First-principles data

r2SCAN predicts that YPtCu (P-6m2) has a ΔEf of -0.8 eV atom⁻¹.
r2SCAN predicts that Ho5Mg24 (I-43m) has a ΔEf of -0.1 eV atom⁻¹.
r2SCAN+U predicts that BiBrCu6O8 (Fm-3m) has a ΔEf of -0.9 eV atom⁻¹.
r2SCAN predicts that Ga7GeSr2 (P-4m2) has a ΔEf of -0.4 eV atom⁻¹.
r2SCAN gives In5La2Zn3 (Ibam) a ΔEf of -0.5 eV atom⁻¹.
r2SCAN+rVV10 predicts that Ag3NpI2Br6 (C2/m) has a ΔEf of -0.8 eV atom⁻¹.
r2SCAN gives D03 Ni3Sb a ΔEf of -0.1 eV atom⁻¹. Experimentally, Ni3Sb (δ, Pmmn) has a formation enthalpy of -75.3 kJ/mol.
r2SCAN gives Co2In7Mg3 (C2/c) a ΔEf of 0.0 eV atom⁻¹.